Calculated properties

Formula, Case, Functional, Remark, Co-adsorption energy of both molecules before reaction (negative if bound) [eV], Reaction energy (from the separated reactants to the separated products) [eV], "Reaction energy (from the separated reactants to the separated products, at the best site found) [eV]", "Reaction energy (from the separated reactants to the adsorbed products, before desorption) [eV]", Desorption energy of both gaseous products [eV]
hydroxylated α-quartz SiO2(10-10) with 7.6 vicinal silanols nm⁻², "etch step (*O)SiF3 + HF(g) + H2O(g) → *OH + H2O(g) + SiF4(g) (HF breaking the last Si-O back bond, with H2O as the proton's relay; once the site has reacted with 2 HF), periodic slab with a lateral area of 1.31 nm²", r2SCAN+rVV10, not checked against measurements, -1.38, -0.19, -0.24, -0.89, 0.70